Simulation summary

CrPd9Al2 in P4/mmm | r2SCAN meta-GGA | K_0 176 GPa